Computed values

* Ru(0001), with a full layer of H in fcc hollows, O atom (in HO2; bonded to H and O, and to Ru of the surface) of reacted O2 (turned into HO2 (with H from the slab, on Ru)), coverage 0.99 per nm²: RPBE ΔSCF on r2SCAN+rVV10 geometries (remark: not checked against measurements; other products may be lower) core-level O 1s binding-energy shift (relative to O bonded to 2 H in gaseous H2O, after adding the adsorbate-free surface's work function) -2.89 eV
* monoclinic HfO2 [P21/c], interstitial H next to interstitial H, net spin 1 μB at charge +1 and 0 μB at charge 0, in a metastable form at charge +1: HSE06 + one-dimensional multiphonon theory (remark: one charge is never the lowest (negative U); one vibration describes it poorly; the host also self-traps holes; from an extrapolated curve; other routes probably dominate; such values missed their lab check badly, and real capture can be far faster) direct multiphonon capture cross-section at 300 K (hole capture at charge 0) 8.6e-19 cm², direct multiphonon capture cross-section at 150 K (hole capture at charge 0) 8e-19 cm², direct multiphonon capture cross-section at 450 K (hole capture at charge 0) 1.2e-18 cm², direct multiphonon capture coefficient at 300 K (hole capture at charge 0) 5.7e-12 cm³/s, activation energy of the capture cross-section near 300 K (hole capture at charge 0) 0.02 eV
* c-diindium trioxide, point defect O(i), total magnetization (μB): 1 for q = -1, 0 for q = -2: HSE06 (remark: one charge is never the lowest (negative U); such values missed their lab check) relaxation energy (charge -1, from the geometry of charge -2) 1.07 eV, Huang Rhys factor (charge -1, from the geometry of charge -2) 36, effective phonon energy (charge -1, along the -1/-2 configuration coordinate) 26 meV, relaxation energy (charge -2, from the geometry of charge -1) 1.49 eV, Huang Rhys factor (charge -2, from the geometry of charge -1) 44, effective phonon energy (charge -2, along the -1/-2 configuration coordinate) 31 meV
* gaseous Zn(OtBu)2, name: bis(tert-butoxo)zinc: ωB97X-D3(BJ) Zn-O distance (center to ligand) 1.771 Å, O-Zn-O angle 175 degrees
* bare Cu(111) versus methylated amorphous SiO2 (a model of SiOCH), with 2.8 Si-CH3 and 1.4 OH per nm², initial uptake of HfCl4 after the inhibitor pyridine (100 Pa; a layer with a one-molecule gap in each cell wherever it stays), p_precursor = 10 Pa: transition-state theory on r2SCAN+rVV10 (no better than guessing on published processes) (remark: this method missed its lab check on sticking probabilities; first steps on ideal surfaces, not a film's selectivity; one patch of a glass that a learned potential made; the limits are for a further step that takes 1 s or no time; the slab may have a lower form; this approach missed its lab check on selectivity; uptake on Cu(111) is rough) lower limit of log10 of the uptake rate on Cu(111) over that on SiOCH (150 °C) -7.2, lower limit of log10 of the uptake rate on Cu(111) over that on SiOCH (250 °C) -8.1, lower limit of log10 of the uptake rate on Cu(111) over that on SiOCH (350 °C) -5.4, upper limit of log10 of the uptake rate on Cu(111) over that on SiOCH (150 °C) 0.7, upper limit of log10 of the uptake rate on Cu(111) over that on SiOCH (250 °C) 1.4, upper limit of log10 of the uptake rate on Cu(111) over that on SiOCH (350 °C) 1.8
* H_Se defect in a free-standing 1T-PtSe2 monolayer: r2SCAN+rVV10 (remark: depends on the cell's size; not checked against measurements) formation energy when neutral (from H2 gas and solid Se) 1.94 eV
* tetragonal (P42/nmc) ZrO2 co-doped with 3.12 at.% Ca and 3.12 at.% Mo (cation basis), fully relaxed Zr30CaMoO64 supercell, one special quasi-random structure: r2SCAN (remark: the same calculation in r2SCAN+rVV10 missed its lab check) mean static permittivity (at fixed strain) 45.5, lowest principal static permittivity (at fixed strain) 20.3, middle principal static permittivity (at fixed strain) 54.6, highest principal static permittivity (at fixed strain) 61.6
* W self-diffusion along the Σ11 (113)[1-10] symmetric tilt grain boundary in bcc W: RPBE (remark: the same calculation in r2SCAN missed its lab check) activation energy including any defect formation (along [1-10]) 2.43 eV, activation energy including any defect formation (along [33-2]) 2.94 eV, activation energy in the easiest direction minus the bulk's -2.44 eV